According to r²SCAN+rVV10, TlLaSe2 (R-3m) has a modulus of rigidity (G) of 22 GPa and a Young's modulus of 55 GPa.
At the GGA-PBE level, Ni2AlSi (P21) shows a modulus of rigidity (G) of 67.8 GPa and a Young's modulus of 180 GPa.
According to r²SCAN, Cr3ZnC (R-3m) has a modulus of rigidity (G) of 97 GPa and a Young's modulus of 237 GPa.
According to r²SCAN, Fe4Ni5Ge3 (I-4m2) has a modulus of rigidity (G) of 49 GPa and a Young's modulus of 136 GPa.
According to r²SCAN, VRuRhZn (F-43m) has a modulus of rigidity (G) of 109 GPa and a Young's modulus of 284 GPa.
At the r²SCAN level, GaZrTe (I4/mmm) shows a modulus of rigidity (G) of 59 GPa and a Young's modulus of 145 GPa.
According to GGA-PBE, Li6NH3 (C2/c) has a modulus of rigidity (G) of 15 GPa and a Young's modulus of 36 GPa.
At the r²SCAN level, V2WB2P2 (P63/mmc) shows a modulus of rigidity (G) of 182.9 GPa and a Young's modulus of 439 GPa.
At the GGA-PBE level, ReIr3 (P63/mmc) shows a modulus of rigidity (G) of 161.7 GPa and a Young's modulus of 422 GPa.
At the r²SCAN level, LuZn5 (P6/mmm) shows a modulus of rigidity (G) of 59.4 GPa and a Young's modulus of 148 GPa.
At the r²SCAN level, CrB-type YGe shows a modulus of rigidity (G) of 60 GPa and a Young's modulus of 145 GPa.
At the r²SCAN level, La3PtAu2As3 (P-6m2) shows a modulus of rigidity (G) of 41 GPa and a Young's modulus of 106 GPa.